Computed values

- MgCr2Se4 (Fd-3m): r2SCAN bulk modulus 72 GPa
- calcium hexafluorosilicate (R-3): r2SCAN+U, scaled to measurement energy of Mn²⁺'s emission from r2SCAN+U 2.38 eV
- Sc2Zn2Al (Cmmm): r2SCAN mean energy of a set of vacancies 1.53 eV
- ordered Mg0.75Zn0.25O (Pm-3m), (310) surface: r2SCAN surface energy 1.48 J/m2
- LiNiSbO4 (Imma), (101) surface: r2SCAN surface energy 1.08 J/m2
- Tl2HfO3 (P21/m), H at an interstitial site: the study of a defect in HSE06 (with r2SCAN+rVV10's lattice and size correction) formation energy of interstitial H⁺ at the valence-band top, from H2 gas, by HSE06 -1.19 eV
- Rh2Zn3Sn2 (P63/mmc): r2SCAN bulk modulus 119 GPa
- Y2Pt7Ga12 (P-6): r2SCAN net magnetic moment 0.00 μB/atom